- LiGaSe2 (Cm): DFT (r2SCAN) (remark: doubtful: it includes the strain energy of another functional's geometry) total-energy difference E − E(ordered I-42d) 116.9 meV/atom
- copper gallium sulfide (CuGaS2) (#38): DFT (LDA) (remark: doubtful: it includes the strain energy of another functional's geometry) total-energy difference E − E(ordered I-42d) 89.56 meV/atom
- silver indium sulfide (AgInS2) (#39): DFT-PBEsol total-energy difference E − E(ordered I-42d) 37.54 meV/atom
- ZnSnP2 (Aem2): PW91 (remark: doubtful: it includes the strain energy of another functional's geometry) total-energy difference E − E(ordered I-42d) 26.33 meV/atom